First-principles data

formula, space group, case, method, remark, result
PtAg3, P-6m2, "Ga substituting for Pt, 1 in 9", DFT-PBEsol, -, density of states within about 0.4 eV of the Fermi level 0.347 states/eV per atom
Ta2Nb5, C2/m, -, DFT (r2SCAN), -, density of states within about 0.4 eV of the Fermi level 1.288 states/eV per atom
C15 NbCr2, -, "Si dopant on a Cr site, 1/16 substitution", DFT (r2SCAN), -, density of states within about 0.4 eV of the Fermi level 0.884 states/eV per atom
SnSi3C2Ge2, Fmm2, -, TASK, doubtful, density of states within about 0.4 eV of the Fermi level 0.203 states/eV per atom
indium monoantimonide-IV, Cmcm, "Ga dopant on an In site (site 1 of 2), 1/12 substitution", hybrid DFT (HSE06), doubtful, density of states within about 0.4 eV of the Fermi level 0.276 states/eV per atom
HfZr2PtTe8, P3m1, "Bi dopant on a Te site (site 3 of 8), 1/32 substitution", rVV10, doubtful, density of states within about 0.4 eV of the Fermi level 0.325 states/eV per atom
CaRh2Si2, I4/mmm, -, optB88-vdW, -, density of states within about 0.4 eV of the Fermi level 0.350 states/eV per atom
SrPd2Bi2, P-1, -, r2SCAN+rVV10+SOC, -, density of states within about 0.4 eV of the Fermi level 0.465 states/eV per atom
Sc2HfZn6, P6/mmm, "neutral Sc antisite on the Zn site, 27-atom host supercell", AM05, -, density of states within about 0.4 eV of the Fermi level 0.637 states/eV per atom
TaWMoP3, Pmm2, -, optB88-vdW, -, density of states within about 0.4 eV of the Fermi level 0.374 states/eV per atom
Mg3Y2Cu, R-3m, "Lu dopant on an Y site, 1/8 substitution", hybrid DFT (HSE06), -, density of states within about 0.4 eV of the Fermi level 0.666 states/eV per atom
orthorhombic copper germanium selenide, -, "Li dopant on a Ge site, 1/5 substitution", DFT-PBEsol, doubtful: it relaxed to a cell whose proportions differ from the given one's by over 8%, density of states within about 0.4 eV of the Fermi level 0.358 states/eV per atom
Ir3NiSi2, P-4m2, "neutral Ni vacancy defect, 24-atom host supercell", DFT (LDA), -, density of states within about 0.4 eV of the Fermi level 0.701 states/eV per atom
CoCu6Al3, P3m1, "Li dopant on a Cu site (site 5 of 6), 16.7% Li doping", hybrid DFT (HSE06), -, density of states within about 0.4 eV of the Fermi level 0.250 states/eV per atom; spin polarisation near the Fermi level -12.40 %; net spin moment of the cell 1.519 μB; largest spin moment on one atom 1.723 μB
ditantalum silicide (Ta2Si), I4/mcm, "Hf dopant on a Ta site, 1/16 substitution", HSE12s, -, density of states within about 0.4 eV of the Fermi level 0.436 states/eV per atom
hcp Al, P63/mmc, "Li substituting for Al, 1 in 36", DFT (r2SCAN), doubtful, density of states within about 0.4 eV of the Fermi level 0.352 states/eV per atom